Computed values

At the RPBE//rev-vdW-DF2 level, the surface reaction MoOCl₄(ads) + Si(ads) → MoOCl₃(ads) + SiCl(ads) on Mo(321) bearing 5.4 preadsorbed Si per nm² (1.11 nm² cell) (remark: it may split as it lands; a lower minimum lies just before the saddle; only an estimate, as no saddle converged) shows an activation barrier with respect to the separately adsorbed reactants of 0.02 eV.
At the DD-r2SCAN level, C on O's site next to interstitial H in α-Al2O3 (R-3c) (net spin 0 μB at charge +3 and 1 μB at charge +2, in a metastable form at charge +2) (remark: it has rearranged away from the named sites; one charge is never the lowest (negative U); the carrier changes its orbital on the way; one vibration describes it poorly; such barriers missed their lab check, and real ones can be far lower) shows an electron capture barrier from Marcus theory (initial charge state +3) of 0.43 eV, a ΔE_b for hole capture, q = +2 (classical, from potential energy curves along the configuration coordinate) of 0.06 eV and a Marcus-theory energy barrier to hole capture, initial charge +2 of 0.00 eV.